| crystal | space group | system | theory | result |
|---|---|---|---|---|
| NaSe | P63/mmc | (11-20) face, 11.6 Å thin film | PBEsol | VBM depth below vacuum 4.15 eV |
| ordered Sc0.4In0.4Al0.2N | R-3m | Ti_{Sc} center, on 1 of 8 sublattice sites | HSE12 | calculated energy of the lowest unoccupied state relative to the highest occupied state 0.000 eV |